Computed values

According to hybrid DFT (HSE06), the potassium thallium silver fluoride K2TlAgF6 (R3) has a computed band gap of 3.5 eV.